{"compound": "SiO2 (101) (P4_12_12) contacted by hexagonal Ti (0001)", "method": "r2SCAN+rVV10 with HSE06 band edges", "remark": "this method failed a lab check: a barrier's change between two metals on one substrate", "n-type barrier height [eV]": 2.08, "p-type barrier height [eV]": 5.48, "experiment": "Ti on SiO2 (amorphous): Schottky barrier for electrons = 2.7 eV (film, metal-SiO2-Si(100) tunnel diodes, oxide 2-4 nm, mean value, C-V curves)"}
{"compound": "SiO2 (100) (I-42d)/1L MoSe2 interface", "method": "r2SCAN+rVV10", "remark": "this method missed its lab check", "out-of-plane high-frequency dielectric constant of the film": 2.20}
{"compound": "a-Zr0.8Sm0.2O1.38N0.35/4H-SiC", "method": "r2SCAN meta-GGA", "remark": "a learned potential made the glass", "insulator mass density ρ [g/cm³]": 5.705, "ion-clamped dielectric constant of the insulator": 5.038}
{"compound": "P21/c LaTaO4(100) on F-43m SiGe(110)", "method": "r2SCAN+rVV10", "work of separation per unit area [J/m2]": 1.05, "closest atomic contact across the interface [angstrom]": 1.73, "interfacial dipole shift [eV]": -2.04}
{"compound": "Ti5Sn3 contact to AlGaN2 (0001)", "method": "r2SCAN meta-GGA", "interfacial energy [J/m2]": -0.22}
{"compound": "PdSi on Si(110), with segregated S", "method": "r2SCAN with HSE06 band edges", "remark": "this method failed its lab check", "n-type barrier height [eV]": 0.39, "p-type barrier height [eV]": 0.73}
{"compound": "tetragonal CuInS2 (110)/tetragonal ZnSnP2 (110) heterostructure", "method": "r2SCAN+rVV10 with dielectric-dependent hybrid r2SCAN band edges", "remark": "not checked against measurements", "valence band discontinuity ΔE_v (positive if higher in CuInS2) [eV]": -0.05, "conduction band discontinuity ΔE_c (positive if higher in CuInS2) [eV]": -0.68}
{"compound": "P42/mnm TiO2(101) on P42/mnm IrO2(101)", "method": "r2SCAN+rVV10", "remark": "this method missed its lab check", "zero-frequency relative permittivity of the film's bulk crystal in the out-of-plane direction": 476, "bulk high-frequency dielectric constant of the film material along the film normal": 7.46}
{"compound": "InGaAs (68.75% In)/InAlP (81.25% In), coherently strained to (110)-oriented InP", "method": "HSE06+SOC", "conduction band discontinuity ΔE_c (positive if higher in In0.8125Al0.1875P) [eV]": 0.537, "valence band discontinuity ΔE_v (positive if higher in In0.6875Ga0.3125As) [eV]": 0.577, "calculated energy gap of In0.6875Ga0.3125As [eV]": 0.500, "calculated energy gap of In0.8125Al0.1875P [eV]": 1.614}
{"compound": "hexagonal CdS (11-20)/marcasite-type OsSb2 (010) heterostructure", "method": "r2SCAN+rVV10 with HSE06 band edges", "valence band discontinuity ΔE_v (positive if higher in CdS) [eV]": -1.14, "conduction band discontinuity ΔE_c (positive if higher in CdS) [eV]": 0.17}
{"compound": "B1 NdTe (100)/rhombohedral B6P (10-11) interface", "method": "r2SCAN+rVV10", "closest atomic contact across the interface [angstrom]": 2.75, "interfacial dipole shift [eV]": -1.75}
{"compound": "tetragonal Fe2B (001)/rhombohedral BaSiF6 (10-10) interface", "method": "r2SCAN+rVV10", "closest atomic contact across the interface [angstrom]": 1.60, "interfacial dipole shift [eV]": 1.29}